Relaxed structures from a DFT study of these cases, among others:
- a bilayer of H-MoSTe (S-Mo-Te from the bottom) on H-MoSTe (Te-Mo-S from the bottom) in AbA BaB stacking; sites lettered from the bottom, anions in capitals
- a bilayer of H-MoSTe (S-Mo-Te from the bottom) on H-MoSTe (Te-Mo-S from the bottom) in AbA CbC stacking; sites lettered from the bottom, anions in capitals
- a bilayer of H-MoSTe (S-Mo-Te from the bottom) on H-MoSTe (Te-Mo-S from the bottom) midway between AbA BaB and AbA CbC stacking; sites lettered from the bottom, anions in capitals
- a bilayer of H-MoSTe (S-Mo-Te from the bottom) on H-MoSTe (Te-Mo-S from the bottom) in AbA AcA stacking; sites lettered from the bottom, anions in capitals
- a bilayer of H-MoSTe (S-Mo-Te from the bottom) on H-MoSTe (Te-Mo-S from the bottom) sliding from AbA BaB to AbA CbC stacking; sites lettered from the bottom, anions in capitals
- a bilayer of H-MoSTe (S-Mo-Te from the bottom) on H-MoSTe (Te-Mo-S from the bottom) with its upper layer shifted 1/6 of the cell's long diagonal from AbA AcA stacking; sites lettered from the bottom, anions in capitals
- a bilayer of H-MoSTe (S-Mo-Te from the bottom) on H-MoSTe (Te-Mo-S from the bottom) with its upper layer shifted 5/12 of the cell's long diagonal from AbA AcA stacking; sites lettered from the bottom, anions in capitals
- a bilayer of H-MoSTe (S-Mo-Te from the bottom) on H-MoSTe (Te-Mo-S from the bottom) with its upper layer shifted 7/12 of the cell's long diagonal from AbA AcA stacking; sites lettered from the bottom, anions in capitals

They can include metastable forms, forms that only their symmetry keeps from distorting, and reference structures, such as a clean host or a free molecule. Many lattices were held, and may come from another functional.

A free-standing sheet (2 Mo, 2 S and 2 Te atoms), relaxed in r2SCAN+rVV10:
6
Lattice="2.9009 -1.6749 0 2.9009 1.6749 0 0 0 24" pbc="T T F"
Te 0 0 6.818
Mo 1.934 0 8.709
S 0 0 10.18
S 0 0 13.82
Mo 3.868 0 15.291
Te 0 0 17.182

A free-standing sheet (2 Mo, 2 S and 2 Te atoms), relaxed in r2SCAN+rVV10 with the layers' lateral shift held:
6
Lattice="2.9009 -1.6749 0 2.9009 1.6749 0 0 0 24" pbc="T T F"
Te 0.004 0 6.95
Mo 1.934 0 8.841
S 5.798 0 10.312
S 0.971 0 13.688
Mo 4.835 0 15.159
Te 0.963 0 17.05

A free-standing sheet (2 Mo, 2 S and 2 Te atoms), relaxed in r2SCAN+rVV10:
6
Lattice="2.9009 -1.6749 0 2.9009 1.6749 0 0 0 24" pbc="T T F"
Te 0 0 7.099
Mo 1.934 0 8.989
S 0 0 10.461
S 1.934 0 13.539
Mo 0 0 15.011
Te 1.934 0 16.901

A free-standing sheet (2 Mo, 2 S and 2 Te atoms), relaxed in r2SCAN+rVV10 with the layers' lateral shift held:
6
Lattice="2.9009 -1.6749 0 2.9009 1.6749 0 0 0 24" pbc="T T F"
Te 5.8 0 7.082
Mo 1.934 0 8.973
S 0.001 0 10.445
S 2.416 0 13.555
Mo 0.483 0 15.027
Te 2.419 0 16.918

A free-standing sheet (2 Mo, 2 S and 2 Te atoms), relaxed in r2SCAN+rVV10 with the layers' lateral shift held:
6
Lattice="2.9009 -1.6749 0 2.9009 1.6749 0 0 0 24" pbc="T T F"
Te 0 0 7.073
Mo 1.935 0 8.964
S 0 0 10.435
S 2.901 0 13.565
Mo 0.966 0 15.036
Te 2.901 0 16.927

A free-standing sheet (2 Mo, 2 S and 2 Te atoms), relaxed in r2SCAN+rVV10 with the layers' lateral shift held:
6
Lattice="2.9009 -1.6749 0 2.9009 1.6749 0 0 0 24" pbc="T T F"
Te 0.001 0 7.113
Mo 1.934 0 9.005
S 5.8 0 10.475
S 3.386 0 13.525
Mo 1.45 0 14.995
Te 3.383 0 16.887

A free-standing sheet (2 Mo, 2 S and 2 Te atoms), relaxed in r2SCAN+rVV10:
6
Lattice="2.9009 -1.6749 0 2.9009 1.6749 0 0 0 24" pbc="T T F"
Te 0 0 7.155
Mo 1.934 0 9.046
S 0 0 10.517
S 3.868 0 13.483
Mo 1.934 0 14.954
Te 3.868 0 16.845

A free-standing sheet (2 Mo, 2 S and 2 Te atoms), relaxed in r2SCAN+rVV10 with the layers' lateral shift held:
6
Lattice="2.9009 -1.6749 0 2.9009 1.6749 0 0 0 24" pbc="T T F"
Te 5.798 0 6.954
Mo 1.934 0 8.845
S 0.004 0 10.316
S 4.831 0 13.684
Mo 2.901 0 15.155
Te 4.838 0 17.046

A free-standing sheet (2 Mo, 2 S and 2 Te atoms), relaxed in rev-vdW-DF2:
6
Lattice="2.8943 -1.671 0 2.8943 1.671 0 0 0 24" pbc="T T F"
Te 0 0 6.83
Mo 1.93 0 8.739
S 0 0 10.221
S 0 0 13.779
Mo 3.859 0 15.261
Te 0 0 17.17

A free-standing sheet (2 Mo, 2 S and 2 Te atoms), relaxed in rev-vdW-DF2 with the layers' lateral shift held:
6
Lattice="2.8943 -1.671 0 2.8943 1.671 0 0 0 24" pbc="T T F"
Te 0.003 0 6.956
Mo 1.929 0 8.865
S 5.785 0 10.347
S 0.968 0 13.653
Mo 4.824 0 15.135
Te 0.961 0 17.044

A free-standing sheet (2 Mo, 2 S and 2 Te atoms), relaxed in rev-vdW-DF2:
6
Lattice="2.8943 -1.671 0 2.8943 1.671 0 0 0 24" pbc="T T F"
Te 0 0 7.105
Mo 1.93 0 9.013
S 0 0 10.497
S 1.93 0 13.503
Mo 0 0 14.987
Te 1.93 0 16.895

A free-standing sheet (2 Mo, 2 S and 2 Te atoms), relaxed in rev-vdW-DF2 with the layers' lateral shift held:
6
Lattice="2.8943 -1.671 0 2.8943 1.671 0 0 0 24" pbc="T T F"
Te 5.787 0 7.087
Mo 1.93 0 8.995
S 0.001 0 10.478
S 2.411 0 13.522
Mo 0.482 0 15.005
Te 2.413 0 16.913

A free-standing sheet (2 Mo, 2 S and 2 Te atoms), relaxed in rev-vdW-DF2 with the layers' lateral shift held:
6
Lattice="2.8943 -1.671 0 2.8943 1.671 0 0 0 24" pbc="T T F"
Te 0 0 7.083
Mo 1.93 0 8.992
S 0 0 10.474
S 2.895 0 13.526
Mo 0.964 0 15.008
Te 2.895 0 16.917

A free-standing sheet (2 Mo, 2 S and 2 Te atoms), relaxed in rev-vdW-DF2 with the layers' lateral shift held:
6
Lattice="2.8943 -1.671 0 2.8943 1.671 0 0 0 24" pbc="T T F"
Te 0.002 0 7.13
Mo 1.93 0 9.039
S 5.787 0 10.521
S 3.379 0 13.479
Mo 1.447 0 14.961
Te 3.375 0 16.87

A free-standing sheet (2 Mo, 2 S and 2 Te atoms), relaxed in rev-vdW-DF2:
6
Lattice="2.8943 -1.671 0 2.8943 1.671 0 0 0 24" pbc="T T F"
Te 0 0 7.179
Mo 1.93 0 9.089
S 0 0 10.57
S 3.859 0 13.43
Mo 1.93 0 14.911
Te 3.859 0 16.821

A free-standing sheet (2 Mo, 2 S and 2 Te atoms), relaxed in rev-vdW-DF2 with the layers' lateral shift held:
6
Lattice="2.8943 -1.671 0 2.8943 1.671 0 0 0 24" pbc="T T F"
Te 5.785 0 6.96
Mo 1.93 0 8.869
S 0.003 0 10.351
S 4.821 0 13.649
Mo 2.894 0 15.131
Te 4.827 0 17.04

A free-standing sheet (2 Mo, 2 S and 2 Te atoms), relaxed in optB86b-vdW:
6
Lattice="2.8914 -1.6693 0 2.8914 1.6693 0 0 0 24" pbc="T T F"
Te 0 0 6.828
Mo 1.928 0 8.737
S 0 0 10.22
S 0 0 13.78
Mo 3.855 0 15.263
Te 0 0 17.172

A free-standing sheet (2 Mo, 2 S and 2 Te atoms), relaxed in optB86b-vdW with the layers' lateral shift held:
6
Lattice="2.8914 -1.6693 0 2.8914 1.6693 0 0 0 24" pbc="T T F"
Te 0.003 0 6.948
Mo 1.927 0 8.857
S 5.78 0 10.341
S 0.967 0 13.659
Mo 4.819 0 15.143
Te 0.96 0 17.052

A free-standing sheet (2 Mo, 2 S and 2 Te atoms), relaxed in optB86b-vdW:
6
Lattice="2.8914 -1.6693 0 2.8914 1.6693 0 0 0 24" pbc="T T F"
Te 0 0 7.096
Mo 1.928 0 9.005
S 0 0 10.489
S 1.928 0 13.511
Mo 0 0 14.995
Te 1.928 0 16.904

A free-standing sheet (2 Mo, 2 S and 2 Te atoms), relaxed in optB86b-vdW with the layers' lateral shift held:
6
Lattice="2.8914 -1.6693 0 2.8914 1.6693 0 0 0 24" pbc="T T F"
Te 5.781 0 7.078
Mo 1.928 0 8.986
S 0.001 0 10.471
S 2.408 0 13.529
Mo 0.481 0 15.014
Te 2.411 0 16.922

A free-standing sheet (2 Mo, 2 S and 2 Te atoms), relaxed in optB86b-vdW with the layers' lateral shift held:
6
Lattice="2.8914 -1.6693 0 2.8914 1.6693 0 0 0 24" pbc="T T F"
Te 0 0 7.073
Mo 1.928 0 8.982
S 0 0 10.466
S 2.892 0 13.534
Mo 0.963 0 15.018
Te 2.892 0 16.927

A free-standing sheet (2 Mo, 2 S and 2 Te atoms), relaxed in optB86b-vdW with the layers' lateral shift held:
6
Lattice="2.8914 -1.6693 0 2.8914 1.6693 0 0 0 24" pbc="T T F"
Te 0.001 0 7.116
Mo 1.928 0 9.026
S 5.781 0 10.509
S 3.375 0 13.491
Mo 1.445 0 14.974
Te 3.372 0 16.884

A free-standing sheet (2 Mo, 2 S and 2 Te atoms), relaxed in optB86b-vdW:
6
Lattice="2.8914 -1.6693 0 2.8914 1.6693 0 0 0 24" pbc="T T F"
Te 0 0 7.163
Mo 1.928 0 9.073
S 0 0 10.555
S 3.855 0 13.445
Mo 1.928 0 14.927
Te 3.855 0 16.837

A free-standing sheet (2 Mo, 2 S and 2 Te atoms), relaxed in optB86b-vdW with the layers' lateral shift held:
6
Lattice="2.8914 -1.6693 0 2.8914 1.6693 0 0 0 24" pbc="T T F"
Te 5.78 0 6.952
Mo 1.928 0 8.862
S 0.003 0 10.345
S 4.816 0 13.655
Mo 2.891 0 15.138
Te 4.822 0 17.048

A free-standing sheet (2 Mo, 2 S and 2 Te atoms), relaxed in LDA:
6
Lattice="2.8509 -1.646 0 2.8509 1.646 0 0 0 24" pbc="T T F"
Te 0 0 6.873
Mo 1.901 0 8.768
S 0 0 10.234
S 0 0 13.766
Mo 3.801 0 15.232
Te 0 0 17.127

A free-standing sheet (2 Mo, 2 S and 2 Te atoms), relaxed in LDA with the layers' lateral shift held:
6
Lattice="2.8509 -1.646 0 2.8509 1.646 0 0 0 24" pbc="T T F"
Te 0.003 0 7.014
Mo 1.9 0 8.909
S 5.699 0 10.376
S 0.953 0 13.624
Mo 4.752 0 15.091
Te 0.947 0 16.986

A free-standing sheet (2 Mo, 2 S and 2 Te atoms), relaxed in LDA:
6
Lattice="2.8509 -1.646 0 2.8509 1.646 0 0 0 24" pbc="T T F"
Te 0 0 7.184
Mo 1.901 0 9.077
S 0 0 10.547
S 1.901 0 13.453
Mo 0 0 14.923
Te 1.901 0 16.816

A free-standing sheet (2 Mo, 2 S and 2 Te atoms), relaxed in LDA with the layers' lateral shift held:
6
Lattice="2.8509 -1.646 0 2.8509 1.646 0 0 0 24" pbc="T T F"
Te 5.7 0 7.166
Mo 1.901 0 9.06
S 0.001 0 10.529
S 2.375 0 13.471
Mo 0.475 0 14.94
Te 2.377 0 16.834

A free-standing sheet (2 Mo, 2 S and 2 Te atoms), relaxed in LDA with the layers' lateral shift held:
6
Lattice="2.8509 -1.646 0 2.8509 1.646 0 0 0 24" pbc="T T F"
Te 5.701 0 7.166
Mo 1.901 0 9.06
S 0 0 10.528
S 2.851 0 13.472
Mo 0.95 0 14.94
Te 2.852 0 16.834

A free-standing sheet (2 Mo, 2 S and 2 Te atoms), relaxed in LDA with the layers' lateral shift held:
6
Lattice="2.8509 -1.646 0 2.8509 1.646 0 0 0 24" pbc="T T F"
Te 0.001 0 7.227
Mo 1.901 0 9.122
S 5.7 0 10.589
S 3.328 0 13.411
Mo 1.425 0 14.878
Te 3.325 0 16.773

A free-standing sheet (2 Mo, 2 S and 2 Te atoms), relaxed in LDA:
6
Lattice="2.8509 -1.646 0 2.8509 1.646 0 0 0 24" pbc="T T F"
Te 0 0 7.311
Mo 1.901 0 9.208
S 0 0 10.672
S 3.801 0 13.328
Mo 1.901 0 14.792
Te 3.801 0 16.689

A free-standing sheet (2 Mo, 2 S and 2 Te atoms), relaxed in LDA with the layers' lateral shift held:
6
Lattice="2.8509 -1.646 0 2.8509 1.646 0 0 0 24" pbc="T T F"
Te 5.699 0 7.016
Mo 1.901 0 8.911
S 0.002 0 10.378
S 4.749 0 13.622
Mo 2.851 0 15.089
Te 4.754 0 16.984

A free-standing sheet (2 Mo, 2 S and 2 Te atoms), relaxed in r2SCAN+rVV10 with the layers' lateral shift held:
6
Lattice="2.9009 -1.6749 0 2.9009 1.6749 0 0 0 24" pbc="T T F"
Te 2.901 1.671 7.023
Mo 1.934 0 8.914
S 2.901 -1.671 10.385
S 2.901 0.415 13.615
Mo 0.967 0.419 15.086
Te 2.901 0.423 16.977
